compound & symmetry & system & method & remark & result \\
\hline
SiP2O7 & P63/m & - & BSE on r²SCAN & - & oxygen K-edge XANES linear dichroic signal 1.25 Mb; BSE depth of the lowest-energy O K-edge XAS peak below the CBM 1.2 eV \\
CaRu2C2 & Fddd & - & r²SCAN, quasi-harmonic to first order & - & direction-averaged linear expansion coefficient α_L(300 K) computed with the r2SCAN functional 5.71 ×10⁻⁶ K⁻¹; r2SCAN average linear TEC in the range 300–1000 K 6.7 ×10⁻⁶ K⁻¹; Grüneisen γ (300 K, r²SCAN) 1.38; thermal pressure coefficient αK_T at 300 K calculated with r²SCAN 3.42 MPa/K \\
barium arsenide (Ba5As3) & P63/mcm & - & r²SCAN & - & ΔH_f -1.27 eV/atom \\
V2MoOs intermetallic & Fm-3m & - & r²SCAN & - & calculated electronic band gap 0.00 eV \\
HoHBr2 & P63/mmc & - & HSE06+D3 & 4f levels left out & calculated minimum direct band gap 4.61 eV \\
Ba2Bi & I4/mmm & (001) surface & r²SCAN+rVV10 & - & work function 1.74 eV \\
tantalum boride (Ta5B6) & Cmmm & - & r²SCAN & - & root-mean-square band velocity at E_F 7.00 10⁵ m/s; a-axis plasma frequency 5.51 eV; plasma energy along the b direction 5.25 eV; ħω_p,c 4.98 eV \\
Sc4Zr3O12 & R3 & (0001) surface & r²SCAN & - & E_surf 1.04 J m-2 \\
HgAsP & P3m1 & - & optB86b-vdW & - & volume 25.3 A^3/atom \\
samarium magnesium platinum oxide (Sm2MgPtO6) & P21/c & - & r²SCAN & - & volumetric mass density 8.59 g/cm^3; energy relative to the most stable decomposition products -21 meV atom⁻¹ \\
V6RhCu intermetallic & Pm-3 & (210)-oriented surface & r²SCAN & - & E_surf 2.87 J m-2 \\
Sc4CoZn3 & P4/mmm & (104) surface & r²SCAN & - & E_surf 1.48 J m-2 \\
yttrium nickel boride (YNi5B2) & Immm & - & Meep, on r²SCAN & - & wire-grid PER at 365 nm 24.5 dB; transmittance of the wire-grid polariser at a wavelength of 365 nm 66 % \\
scandium chromium carbide (ScCrC2) & P63/mmc & - & r²SCAN & - & ΔH_f -0.39 eV/atom \\
HoRh3Ge7 & R-3c & - & r²SCAN, for the best-conducting or the mean polarisation & above a zero of ε1 at 0.33 eV that is too damped to count & lowest plasmon energy ħω_p (highest-conductivity or averaged polarization) 18.15 eV \\
Ho6ErS8 & Fm-3m & - & r²SCAN & - & bulk modulus B_0 91 GPa \\
L12 ScIr3 & - & - & r²SCAN & - & root-mean-square band velocity at E_F 4.49 10⁵ m/s; a-axis plasma frequency 6.28 eV; plasma energy along the b direction 6.28 eV; ħω_p,c 6.28 eV \\
magnesium vanadium oxide (Mg11V6O26) & P-1 & - & r²SCAN+U & - & bulk modulus B_0 89 GPa \\
chalcopyrite MgSiP2 & - & temperature: 300 & Boltzmann equation in r²SCAN & - & directionally averaged lattice contribution to the thermal conductivity at 300 K (DFT, r2SCAN) 26.43 W m-1 K-1; smallest eigenvalue of the κ_L tensor at 300 K (r2SCAN-BTE) 26.06 W m-1 K-1; r2SCAN Boltzmann-transport lattice thermal conductivity anisotropy (highest/lowest direction) at 300 K 1.02; ⟨Γ/ω⟩ (phonon BTE, r2SCAN, 300 K) 0.58 %; relative coherence contribution to the lattice thermal conductivity at 300 K (BTE, r2SCAN) 0.85 % \\
LaBiF6 & Amm2 & - & DD-r²SCANH with spin-orbit coupling & - & excess of the smallest direct bandgap over the fundamental bandgap at the DD-r2SCANH level 0.02 eV \\
Sc4BSe3 & Cmmm & - & r²SCAN & - & volume 19.1 A^3/atom \\
ordered In0.75Ga0.25P & P-43m & (310)-oriented surface & r²SCAN & - & E_surf 0.92 J m-2 \\
zinc indium aluminum telluride (ZnInAlTe4) & I-4 & - & HSE06 & - & calculated electronic band gap 1.97 eV \\
ordered BeTe0.6Se0.4 & I-4m2 & - & r²SCAN & - & ΔH_f -0.62 eV/atom \\
magnesium cobalt vanadium oxide (Mg2CoV2O8) & Cmce & - & r²SCAN+U & - & Λ_50 (r2SCAN+U phonon BTE, 300 K) 46.2 nm; Γ_4ph/Γ_total of heat-carrying phonons at 300 K (r2SCAN+U, BTE) 4.2 % \\
Sc2RhCu intermetallic & Pmma & - & r²SCAN & - & root-mean-square band velocity at E_F 5.07 10⁵ m/s; a-axis plasma frequency 4.75 eV; plasma energy along the b direction 5.08 eV; ħω_p,c 3.69 eV \\
epsilon-NbN & P63/mmc & (10-12) surface & r²SCAN & - & E_surf 1.68 J m-2 \\
Ba2HgO2I2 & C2/m & - & HSEsol & - & calculated minimum direct band gap 4.58 eV; volumetric mass density 6.40 g/cm^3; energy relative to the most stable decomposition products -83 meV atom⁻¹ \\
ordered MgSe0.2S0.8 & C2/m & - & r²SCAN & - & r2SCAN high-frequency relative permittivity 5.07 \\
BiSeCl & Pnma & - & r²SCAN+rVV10 & - & ΔH_f -0.82 eV/atom \\
wurtzite-stannite Cu2HgGeS4 & - & - & r²SCAN & - & r2SCAN high-frequency relative permittivity 9.74 \\
silver zinc tin telluride (Ag2ZnSnTe4) & I-4 & - & HSE06 with spin-orbit coupling where it matters, at 300 K & - & electron density-of-states effective mass (HSE06) 0.09 m₀ \\